Computed values

## aluminum antimonide (AlSb) [F-43m, no. 216], lattice Sb atom given an initial recoil energy, single 14.3 eV recoil along [1 0.08 0.09] in a 144-atom cell at 0 K, 4-fold Al coordination, launched 55° from the vector to a bonded neighbour, initial line of flight passing 1.6 Å from the Al atom 4.9 Å ahead
r2SCAN molecular dynamics results
PKA kinetic energy at t = 7.57 fs: 13.74 eV
PKA kinetic energy at t = 9.98 fs: 13.36 eV
PKA kinetic energy at t = 14.91 fs: 12.42 eV
PKA kinetic energy at t = 22.69 fs: 10.82 eV
PKA kinetic energy at t = 33.96 fs: 8.93 eV
PKA kinetic energy at t = 53.07 fs: 6.58 eV

## GaN [P63mc], recoiling Ga atom, wurtzite structure, bonded to 4 N, 192-atom cell at 0 K, kicked about 3° off [10-10], 59° from pointing at a bonded neighbour, on a line that passes 0.6 Å from the N atom 3.7 Å ahead, one trajectory after a recoil of 51.4 eV
r2SCAN molecular dynamics results
PKA kinetic energy at t = 651.57 fs: 0.13 eV

## WS2, recoiling S atom, 2H polytype, bonded to 3 W, 150-atom cell at 0 K, at r2SCAN+rVV10's lattice, kicked about 3° off [0001], 47° from pointing at a bonded neighbour, on a line that passes 0.2 Å from the S atom 3.1 Å ahead, one trajectory after a recoil of 35.7 eV
r2SCAN molecular dynamics results
remark: may be off, as a trajectory didn't conserve energy well
PKA kinetic energy at t = 3.88 fs: 32.35 eV
PKA kinetic energy at t = 5.51 fs: 28.98 eV
PKA kinetic energy at t = 8.17 fs: 22.63 eV
PKA kinetic energy at t = 12.33 fs: 14.36 eV
PKA kinetic energy at t = 18.34 fs: 2.90 eV
PKA kinetic energy at t = 26.39 fs: 2.00 eV

## magnesia (MgO) [Fm-3m, no. 225], lattice O atom given an initial recoil energy, single 81 eV recoil along [0.63 1 -0.58] in a 184-atom cell at 0 K, 6-fold Mg coordination, launched 40° from the vector to a bonded neighbour, initial line of flight passing 0.9 Å from the Mg atom 3.5 Å ahead
r2SCAN molecular dynamics results
PKA kinetic energy at t = 2.52 fs: 76.79 eV
PKA kinetic energy at t = 3.62 fs: 72.35 eV
PKA kinetic energy at t = 5.5 fs: 64.81 eV
PKA kinetic energy at t = 8.3 fs: 58.74 eV
PKA kinetic energy at t = 12.49 fs: 27.39 eV
PKA kinetic energy at t = 18.54 fs: 17.31 eV

## molybdenum disulphide (MoS₂), lattice S atom given an initial recoil energy, 2H, 3-fold Mo-coordinated, 150 atoms at 0 K, r2SCAN+rVV10 cell, knock-on direction ~3° off [0001], 47° off a bond direction, 0.2 Å miss distance to the S atom 3.1 Å downstream, E_PKA = 32.6 eV, one trajectory
r2SCAN molecular dynamics results
PKA kinetic energy at t = 38.99 fs: 1.38 eV
PKA kinetic energy at t = 60.19 fs: 0.55 eV
PKA kinetic energy at t = 87.48 fs: 0.05 eV
PKA kinetic energy at t = 133.55 fs: 0.60 eV
PKA kinetic energy at t = 198.4 fs: 0.18 eV
PKA kinetic energy at t = 295.28 fs: 0.09 eV

## antimony(III) telluride (Sb₂Te₃), lattice Te atom given an initial recoil energy, tetradymite structure, PKA bonded to 3 Sb, 140-atom supercell at 0 K, r2SCAN+rVV10 lattice, recoil along [0.93 -1 0.07 -0.01], 36° from the nearest bond direction, impact parameter 1.8 Å with the Sb atom 2.4 Å ahead, single trajectory at 8.29 eV recoil energy
r2SCAN molecular dynamics results
PKA kinetic energy at t = 81.26 fs: 2.51 eV
PKA kinetic energy at t = 118.36 fs: 1.71 eV
PKA kinetic energy at t = 177.77 fs: 0.24 eV
PKA kinetic energy at t = 267.77 fs: 0.05 eV
PKA kinetic energy at t = 395.27 fs: 0.54 eV
PKA kinetic energy at t = 590.27 fs: 0.19 eV

## disilicon dinitride oxide (Si₂N₂O), lattice N atom given an initial recoil energy, sinoite-type, a > b > c, coordinated by 3 Si, 200-atom cell, T = 0 K, initial velocity along [-0.36 -1 0.1], 69° from a bond vector toward a neighbor, aimed to miss the O atom 4.1 Å ahead by 0.2 Å, one run at a recoil energy of 17.2 eV
r2SCAN molecular dynamics results
PKA kinetic energy at t = 25.71 fs: 2.10 eV
PKA kinetic energy at t = 40.55 fs: 0.45 eV
PKA kinetic energy at t = 60.74 fs: 0.10 eV
PKA kinetic energy at t = 88.81 fs: 0.25 eV
PKA kinetic energy at t = 130.91 fs: 0.46 eV
PKA kinetic energy at t = 195.95 fs: 0.37 eV

## BN, recoiling B atom, hexagonal BN structure, bonded to 3 N, 192-atom cell at 0 K, at r2SCAN+rVV10's lattice, kicked along [1 -0.49 -0.51 -0.02], 31° from pointing at a bonded neighbour, on a line that passes 0.1 Å from the B atom 2.5 Å ahead, one trajectory after a recoil of 67.5 eV
r2SCAN molecular dynamics results
PKA kinetic energy at t = 2.28 fs: 49.50 eV
PKA kinetic energy at t = 2.97 fs: 43.70 eV
PKA kinetic energy at t = 4.51 fs: 40.99 eV
PKA kinetic energy at t = 7.01 fs: 24.78 eV
PKA kinetic energy at t = 10.26 fs: 3.14 eV
PKA kinetic energy at t = 15.11 fs: 2.22 eV

## gallium antimonide (GaSb) [F-43m, no. 216], lattice Ga atom given an initial recoil energy, 144-atom simulation box at 0 K, individual trajectory at recoil energy 6.91 eV, 4 bonded Sb neighbours, impulse along [0.34 0.92 -1] at 49° to the direction towards one of them, Ga atom 4.2 Å forward along the recoil axis and 1.1 Å off it
r2SCAN molecular dynamics results
PKA kinetic energy at t = 655.11 fs: 0.04 eV

## hafnia (HfO₂), lattice O atom given an initial recoil energy, monoclinic baddeleyite, a < b < c, β = 99°, 3-fold coordinated by Hf, 192-atom cell at 0 K, recoil about 3° off [-100] and 59° from the nearest bond direction, path passing 1.0 Å from the Hf atom 3.4 Å ahead, single trajectory at 42.8 eV recoil energy
r2SCAN molecular dynamics results
remark: the pseudopotentials are a few % off in the closest collision
PKA kinetic energy at t = 311.99 fs: 0.18 eV
PKA kinetic energy at t = 469.48 fs: 0.00 eV